Simulation summary

Formula; System; Method; Remark; Mo-Br bond length in the transition state (breaking bond) [angstrom]; Imaginary frequency of the transition state (magnitude, rigid slab) [cm^-1]; Q_ads^TS (Bader, net) [e]; ZPE difference between transition state and initial state [eV]
splitting of adsorbed MoBr3 into adsorbed MoBr2 and one bromine adatom on Si-terminated Mo3Si(110) with silicon predeposited at an areal density of 17.7 atoms/nm²; 1.35 nm² cell; rev-vdW-DF2; "the surface itself rearranges; the search may have missed a lower arrangement of the layer"; 3.34; 27; -1.08; 0.00